Computed values

clean Mo(110) surface, reaction MoO2Cl2 → MoO2Cl* + Cl* at a full inhibitor layer of trimethoxy(propyl)silane (bound by Si(nPr)(OMe)3 → SiC5H13O2* + CH2O* + ½ H2; 2.0 per nm²), supercell area of 1.54 nm² / optB88-vdW//r²SCAN+rVV10 (remark: not checked against measurements; the inhibitors move aside, over an unknown barrier) / reaction energy to the adsorbed products, relative to the separated reactants: -2.36 eV
clean Ru(0001) surface, reaction [C4H9S]* + HfCp2Cl2 → Cl* + [C4H9S]Hf(C5H5)2Cl (HfCp2Cl2 = dichlorobis(cyclopentadienyl)hafnium) at a full inhibitor layer of butanethiol (bound by BuSH → C4H9S* + ½ H2; 5.7 per nm²), less one molecule per cell,, supercell area of 1.57 nm² / rev-vdW-DF2//r²SCAN+rVV10 (remark: not checked against measurements) / E(separated products) − E(separated reactants): 1.07 eV